Calculated properties

AgGdSe<sub>2</sub> in I4<sub>1</sub>md, #109 (at 1.5 GPa) was studied in PBEsol, where its change in volume equals -4.413 %.
Within PBEsol, GaWNbC in Pm, #6 is found to have a density of states within about 0.2 eV of the Fermi level of 0.451 states/eV per atom.
Within PBEsol, Bi<sub>2</sub>Sr<sub>2</sub>O<sub>7</sub> in Imma, #74 is found to have an electron effective mass of 0.25 electron masses.
Cu<sub>2</sub>NiTaTi in P4/nmm, #129 (under biaxial strain of -1.2% in the (110) plane) was studied in LDA, where its calculated band gap equals 0.00 eV.
Within LDA, O in P42/mnm (at 4 GPa) is found to have a magnetic moment of 0.94 μB per atom.
AuIr<sub>5</sub> in Cmmm, #65 (under biaxial strain of +2% in the (100) plane) was studied in PBEsol, where its volume equals 14.9 Å³ per atom.
Within SevenNet-l3i5+D3(BJ) (machine-learned potential), Zn4SnGeO8 in C2/m is found to have a volume of 11.3 Å³ per atom.
Within HSEsol, LiRbCs<sub>4</sub>O<sub>2</sub>Se in P4/mmm, #123 is found to have a calculated band gap of 1.87 eV.